First-principles data

LaMoN3 [R3c] / G0W0 with the Wannier-Mott model (from r²SCAN) (remark: with the binding by the Wannier-Mott model) / energy of the lowest direct exciton by G0W0 and the Bethe-Salpeter equation: 2.22 eV
α-SnS [Pnma] / G0W0 with the Wannier-Mott model (from r²SCAN) (remark: with the binding by the Wannier-Mott model) / energy of the lowest direct exciton by G0W0 and the Bethe-Salpeter equation: 1.61 eV
monoclinic NaS3Tl [Cm] / G0W0 with the Bethe-Salpeter equation (from r²SCAN) / energy of the lowest direct exciton by G0W0 and the Bethe-Salpeter equation: 2.21 eV / binding energy of the lowest singlet exciton on G0W0's levels: 0.327 eV
rhombohedral AlGaO3 [R32] / G0W0 with the Bethe-Salpeter equation (from r²SCAN) / energy of the lowest direct exciton by G0W0 and the Bethe-Salpeter equation: 6.85 eV / calculated binding energy of the exciton that the optical gap counts: 0.37 eV
tetragonal Ba4Hf3O10 [I4/mmm] / G0W0 with the Bethe-Salpeter equation (from r²SCAN) / energy of the lowest direct exciton by G0W0 and the Bethe-Salpeter equation: 5.44 eV / calculated binding energy of the exciton that the optical gap counts: 0.44 eV
T2-Al2C2Mg / G0W0 with the Wannier-Mott model (from r²SCAN) (remark: with the binding by the Wannier-Mott model) / energy of the lowest direct exciton by G0W0 and the Bethe-Salpeter equation: 4.03 eV
tetragonal BeTe2Zn [P-4m2] / G0W0 with the Wannier-Mott model (from r²SCAN) (remark: with the binding by the Wannier-Mott model) / energy of the lowest direct exciton by G0W0 and the Bethe-Salpeter equation: 3.21 eV
B20 GeRu / G0W0 with the Wannier-Mott model (from r²SCAN) (remark: with the binding by the Wannier-Mott model) / energy of the lowest direct exciton by G0W0 and the Bethe-Salpeter equation: 0.40 eV
Sc2ZrWO8 [I-4] / G0W0 with the Bethe-Salpeter equation (from r²SCAN) / energy of the lowest direct exciton by G0W0 and the Bethe-Salpeter equation: 4.05 eV / calculated binding energy of the exciton that the optical gap counts: 0.72 eV
monoclinic ordered Hf0.5Zr0.5O2 [P21] / G0W0 with the Bethe-Salpeter equation (from r²SCAN) / energy of the lowest direct exciton by G0W0 and the Bethe-Salpeter equation: 5.67 eV / calculated binding energy of the exciton that the optical gap counts: 0.65 eV
triclinic C17H17O2N [P-1] / G0W0 with the Bethe-Salpeter equation (from r²SCAN) / energy of the lowest direct exciton by G0W0 and the Bethe-Salpeter equation: 3.97 eV / calculated binding energy of the exciton that the optical gap counts: 1.34 eV / binding energy of the lowest singlet exciton on G0W0's levels: 1.34 eV
wollastonite (calcium metasilicate) [P-1] / G0W0 with the Bethe-Salpeter equation (from r²SCAN) / energy of the lowest direct exciton by G0W0 and the Bethe-Salpeter equation: 7.30 eV / calculated binding energy of the exciton that the optical gap counts: 0.94 eV
tetragonal BeCdO2 [I-42d] / G0W0 with the Wannier-Mott model (from r²SCAN) (remark: with the binding by the Wannier-Mott model) / energy of the lowest direct exciton by G0W0 and the Bethe-Salpeter equation: 3.31 eV
cubic LiBC4N4 (lithium tetracyanoborate) [P-43m] / G0W0 with the Bethe-Salpeter equation (from r²SCAN) / energy of the lowest direct exciton by G0W0 and the Bethe-Salpeter equation: 7.06 eV / calculated binding energy of the exciton that the optical gap counts: 3.94 eV
BaAl2GeS6 [P1] / G0W0 with the Bethe-Salpeter equation (from r²SCAN) / energy of the lowest direct exciton by G0W0 and the Bethe-Salpeter equation: 4.11 eV / calculated binding energy of the exciton that the optical gap counts: 0.61 eV
CaGeO3 wollastonite [P-1] / G0W0 with the Bethe-Salpeter equation (from r²SCAN) / energy of the lowest direct exciton by G0W0 and the Bethe-Salpeter equation: 5.89 eV / calculated binding energy of the exciton that the optical gap counts: 0.84 eV
monoclinic As2BRb3 [C2/c] / G0W0 with the Bethe-Salpeter equation (from r²SCAN) / energy of the lowest direct exciton by G0W0 and the Bethe-Salpeter equation: 2.46 eV / calculated binding energy of the exciton that the optical gap counts: 0.58 eV
monoclinic MgO6Y2Zr [P21/c] / G0W0 with the Bethe-Salpeter equation (from r²SCAN) / energy of the lowest direct exciton by G0W0 and the Bethe-Salpeter equation: 6.10 eV / calculated binding energy of the exciton that the optical gap counts: 1.01 eV